First-principles data

Compound	Space group	Case	Functional	Remark	Result
Cu3TeS3Cl	R3m	-	r2SCAN	-	rms displacement at 298 K (Cu, c) 0.141 Å; rms displacement at 298 K (Cu, perpendicular to c) 0.154 Å; rms displacement at 298 K (Te, c) 0.095 Å; rms displacement at 298 K (Te, perpendicular to c) 0.123 Å; rms displacement at 298 K (S, c) 0.111 Å; rms displacement at 298 K (S, perpendicular to c) 0.110 Å
tetragonal Ce3Ir2B2N3	I4/mmm	-	r2SCAN	-	states at the Fermi level per eV per atom of its element (Ce 5d) 0.21; states at the Fermi level per eV per atom of its element (Ce 4f) 1.25; states at the Fermi level per eV per atom of its element (Ir 5d) 0.28; states at the Fermi level per eV per atom of its element (B 2p) 0.099; states at the Fermi level per eV per atom of its element (N 2p) 0.035
trigonal Rb2GdYSe4	P-3m1	-	r²SCAN+SOC	-	orbital moments (spins along [0.10 0.19 1], Gd) 0.020 μB; orbital moments (spins along a, Gd) 0.018 μB
tetragonal HfRhPt2	P4/mmm	-	r2SCAN	-	field gradient Vzz (Hf) -1.01 ×10²¹ V/m²; quadrupole coupling size (Hf) 82.2 MHz; highest NQR line (Hf) 17.6 MHz
monoclinic Hg2(AsO4)F	C2/c	point defect La_Hg, 8f site at (0.05, 0.25, 0.49), in equilibrium with the host's decomposition products	r²SCAN with HSE06 band edges	further charges may be stable	formation energy with Fermi level in mid gap 0.70 eV
Mg8Au2In	Imm2	-	r2SCAN	-	field gradient Vzz (Au) 7.37 ×10²¹ V/m²; field gradient's asymmetry (Au) 0.30; quadrupole coupling size (Au) 97.5 MHz; highest NQR line (Au) 49.5 MHz
SrCoIrB2	I-4m2	-	r2SCAN	-	field gradient's asymmetry (Ir) 0.00; quadrupole coupling size (Ir) 683 MHz; highest NQR line (Ir) 342 MHz
cubic VFeRuAl	F-43m	holes	HSE06+SOC	-	Seebeck coefficient at 600 K (doping 1e+18 per cm³) 613 μV/K; Seebeck coefficient at 600 K (doping 1e+19 per cm³) 429 μV/K; Seebeck coefficient at 600 K (doping 1e+20 per cm³) 246 μV/K; Seebeck coefficient at 600 K (doping 1e+21 per cm³) 107 μV/K
orthorhombic Ni14IrZn	Amm2	-	r²SCAN+SOC	-	orbital moments (spins along c, Ir) 0.088 μB; orbital moments (spins along a, Ir) 0.092 μB
monoclinic LaFe3Al9	C2/m	-	r²SCAN+SOC	-	orbital moments (spins along b, La) -0.003 μB; orbital moments (spins along [1 0 0.86], La) -0.008 μB
cubic ordered Mg0.125Zn0.875Se	F-43m	point defect Mn_Mg, under the most favorable growth conditions for the defect	r²SCAN with HSE06 band edges	-	formation energy with Fermi level at valence band top (charge +2) 0.36 eV; formation energy with Fermi level at valence band top (charge +1) 0.05 eV; formation energy with Fermi level at valence band top (charge 0) 0.00 eV
monoclinic CuAlTeS	Cc	-	GW (G0W0 from r²SCAN)	-	computed band gap 2.66 eV
tetragonal Ti2MnCoPt2Ga2	P-4m2	-	r²SCAN+SOC	-	orbital moments (spins along c, Ti) 0.008 μB; orbital moments (spins along c, Mn) 0.041 μB; orbital moments (spins along c, Co) 0.037 μB; orbital moments (spins along a, Ti) 0.014 μB; orbital moments (spins along a, Mn) 0.033 μB; orbital moments (spins along a, Co) 0.040 μB
tetragonal Ni12ZnIn3	P4/mmm	-	r²SCAN+SOC	-	magnetic anisotropy constant 0.079 MJ/m³; magnetic anisotropy field 0.75 T
tetragonal Sr4ZnIn	P4/mmm	-	r2SCAN	-	resistivity times mean free path along worst axis 66.3 ×10⁻¹⁶ Ω m²
tetragonal Sr2AuGa4Ge3	P-4m2	-	r2SCAN	-	quadrupole coupling size (Au) 203 MHz; highest NQR line (Au) 102 MHz